First-principles data

Within r2SCAN+rVV10, the etch step ClF3(g) → Cl (on 3 Mo) + 3 F (each on 3 Mo) (ClF3 breaking its Cl-F bond) on bare Mo(110) (1.12 nm² cell) (remark: not checked against measurements) is found to have a reaction energy from the separated reactants to the product of -13.61 eV. the reaction Me-amd* + N2H4* → HMe-amd* + NH2NH* on Ru(10-15) (HMe-amd: N,N'-dimethylacetamidine, Me-amd: N,N'-dimethylacetamidinate) was studied in RPBE//rev-vdW-DF2 (remark: not checked against measurements), where its reaction energy for separately adsorbed reactants and products equals 0.21 eV.